Compound & System & Theory & Remark & O IAO charge (ground state) [e] \\
\hline
a-HfO2/a-SiO2 stack & added O atom (bonded to 2 O at 1.43 to 1.44 Å with an angle of 104°; 5.4 Å into the amorphous HfO2 from the interface) at interstitial O (charge +2; 5.4 Å into the amorphous HfO2 from the interface) in a stack & HSE06 & one small model of the interface; includes a wider rearrangement of the stack & -0.01 \\